Computed values

According to r²SCAN+rVV10, YTaO4(−111) (M′-fergusonite structure) covered by Rh(001) (remark: this method failed a lab check: a work of adhesion's change between two substrates) has a work of separation (WoS) of 1.24 J/m2, a W_ad (capped at 2γ_metal) of 1.24 J/m2 and an angle of contact of 127 degrees. According to r²SCAN+rVV10, P63/mmc BN(0001) on F-43m AlSb(110) has a work of interfacial separation of 0.222 J/m2, a shortest interatomic distance across the interface of 3.59 Å and an interfacial dipole of -0.227 eV. At the r²SCAN+rVV10 level, P-3m1 La2O2Se(0001) with a Fm-3m Fe3Si(111) overlayer (remark: this method failed a lab check: work of separation) shows a work of interfacial separation of 2.51 J/m2. At the r²SCAN+rVV10 level, Pnma GeSe(001) with a R-3m GeSb2Te4(0001) overlayer shows a work of interfacial separation of 0.259 J/m2, a shortest interatomic distance across the interface of 3.20 Å and an interfacial dipole of -0.0742 eV. According to r²SCAN+rVV10, Ti2N(101) (anti-rutile structure) covered by Ag(111) has a work of separation (WoS) of 2.19 J/m2, a W_ad (capped at 2γ_metal) of 2.19 J/m2, an angle of contact of 39.5 degrees and a film–substrate separation of 2.26 Å. At the r²SCAN+rVV10 level, Cc Cu2SiS3(010) with a P-3m1 AgScSe2(10-12) overlayer shows a work of interfacial separation of 0.475 J/m2, a shortest interatomic distance across the interface of 2.33 Å and an interfacial dipole of -0.146 eV. According to r²SCAN+rVV10, Pbca HfO2(010) with a Fm-3m Rb2PbCl6(100) overlayer has a work of interfacial separation of 0.410 J/m2, a shortest interatomic distance across the interface of 2.67 Å and an interfacial dipole of -1.93 eV. According to r²SCAN+rVV10, P213 FeSi(100) with a Fm-3m Rh(100) overlayer (remark: this method failed a lab check: work of separation) has a work of interfacial separation of 5.04 J/m2. At the r²SCAN+rVV10 level, P41212 SiO2(101) with a P-3m1 PtSe2(0001) overlayer (remark: this method failed a lab check: work of separation) shows a work of interfacial separation of 0.772 J/m2. At the r²SCAN+rVV10 level, F-43m CdSe(110) with a P42/mnm GeO2(110) overlayer shows a work of interfacial separation of 0.926 J/m2, a shortest interatomic distance across the interface of 2.24 Å and an interfacial dipole of 1.13 eV. At the r²SCAN+rVV10 level, I-42d AgAlS2(101) on Pm-3m SrZrO3(110), fit 2 shows a work of interfacial separation of 1.63 J/m2, a shortest interatomic distance across the interface of 1.74 Å and an interfacial dipole of 2.08 eV. At the r²SCAN+rVV10 level, Pmn21 Cu3AsS4(110) with a P63/mmc Hf(10-10) overlayer (remark: this method failed a lab check: work of separation) shows a work of interfacial separation of 4.59 J/m2. At the r²SCAN+rVV10 level, P63mc CdS(10-10) with a Fm-3m AgBr(111) overlayer shows a work of interfacial separation of 0.763 J/m2, a shortest interatomic distance across the interface of 2.42 Å and an interfacial dipole of 0.0198 eV. According to r²SCAN+rVV10, Fm-3m Co2FeAl(111) with a R-3m PtTe(0001) overlayer has a work of interfacial separation of 2.54 J/m2, a shortest interatomic distance across the interface of 2.53 Å and a work function difference (PtTe minus Co2FeAl) of 0.759 eV. According to r²SCAN+rVV10, I4/mcm TiSb2(112) on P63/mmc Re(0001) has a work of interfacial separation of 3.12 J/m2, a shortest interatomic distance across the interface of 2.68 Å and a work function difference (TiSb2 minus Re) of -0.552 eV. According to r²SCAN+rVV10, I-42d CuGaS2(110) with a Cc Cu2SnS3(010) overlayer has a work of interfacial separation of 1.37 J/m2, a shortest interatomic distance across the interface of 2.25 Å and an interfacial dipole of 0.440 eV. At the r²SCAN+rVV10 level, I-42d ZnGeP2(110) with a Fm-3m TiN(100) overlayer (remark: this method failed a lab check: work of separation) shows a work of interfacial separation of 1.06 J/m2. According to r²SCAN+rVV10, Fm-3m BaO(100) with a Fm-3m PbS(100) overlayer has a work of interfacial separation of 0.588 J/m2, a shortest interatomic distance across the interface of 2.36 Å and an interfacial dipole of 1.98 eV. At the r²SCAN+rVV10 level, Pm-3m TmIn3(110) with a P-3m1 Ag2F(10-10) overlayer, fit 4 shows a work of interfacial separation of 2.91 J/m2, a shortest interatomic distance across the interface of 2.00 Å and a work function difference (Ag2F minus TmIn3) of 1.50 eV. At the r²SCAN+rVV10 level, P2/c MgWO4(010) with a Pmc21 AlGaN2(010) [wurtzite (10-10)] overlayer shows a work of interfacial separation of 1.57 J/m2, a shortest interatomic distance across the interface of 2.02 Å and an interfacial dipole of 1.13 eV. According to r²SCAN+rVV10, R-3 MgTiO3(0001) with a R-3c TeO3(0001) overlayer has a work of interfacial separation of 2.48 J/m2, a shortest interatomic distance across the interface of 1.89 Å and an interfacial dipole of 2.66 eV. According to r²SCAN+rVV10, Cc Cu2SiS3(010) on Pm-3m BaSnO3(110), fit 2 has a work of interfacial separation of 1.48 J/m2, a shortest interatomic distance across the interface of 1.59 Å and an interfacial dipole of 0.834 eV. At the r²SCAN+rVV10 level, P212121 BaSiO3(001) with a F-43m ZnTe(110) overlayer shows a work of interfacial separation of 0.371 J/m2, a shortest interatomic distance across the interface of 1.94 Å and an interfacial dipole of 1.86 eV. At the r²SCAN+rVV10 level, K-terminated KMgF3(001) (cubic perovskite structure) covered by Ni(001) (remark: this method failed a lab check: a work of adhesion's change between two substrates) shows a work of separation (WoS) of 0.340 J/m2, a W_ad (capped at 2γ_metal) of 0.335 J/m2 and an angle of contact of 152 degrees.